DFT results

When a neutral v<sub>S</sub> center in hexagonal NbWS<sub>2</sub>Te<sub>2</sub> (space group P-6m2) (24-atom simulation cell) is calculated with rev-vdW-DF2 (remark: doubtful), the N(E) within ~0.4 eV of E<sub>F</sub> is 0.397 states/eV per atom.
We ran HSE06@PBE on an isolated sheet of ordered PbS<sub>0.25</sub>Se<sub>0.5</sub>Te<sub>0.25</sub> and found that its calculated bandgap is 1.62 eV.
When a (001) film of MoNi (about 11 Å thick ({001} on the underlying tetragonal axes), with Nb for the outermost Mo) is calculated with PBEsol, the N(E) within ~0.2 eV of E<sub>F</sub> is 1.175 states/eV per atom and the highest spin moment of any atom is 0.027 μ_B.
When an O<sub>P</sub> center in orthorhombic Al<sub>2</sub>NP (space group C222) (+0.8% biaxial strain in the (110) plane (indexed on the ordered cell), 1 in 8) is calculated with SevenNet-0 (machine-learned potential), the substitution energy is -3.14 eV.